Computed values

[r2SCAN] Zr3GeO8 (space group I-42m), no spin: shear modulus G = 64.9 GPa, Young's modulus (Y) = 177 GPa
[r2SCAN+rVV10] ordered Mg0.5Zn0.5SnAs2 (space group I-4): volume = 26.1 Å³/atom
[r2SCAN+rVV10] Ag2GeTeS2 (space group Cc): volume = 23.9 Å³/atom
[r2SCAN] Cr7OsN16 (space group Pm): volume = 8.1 Å³/atom